First-principles data

SrSnSi (C2/m, monoclinic) by HSE06 hybrid DFT → calculated band gap with spin-orbit coupling 0.00 eV
Ca3Cu8Sn4 (P63mc) by r2SCAN meta-GGA → calculated band gap with spin-orbit coupling 0.00 eV
Sr2Rh4PdSn3 (P-4m2, tetragonal) by r2SCAN meta-GGA → calculated band gap with spin-orbit coupling 0.00 eV
ordered Ba0.5Sr0.5IrN (P-4m2, tetragonal) by r2SCAN meta-GGA → calculated band gap with spin-orbit coupling 0.00 eV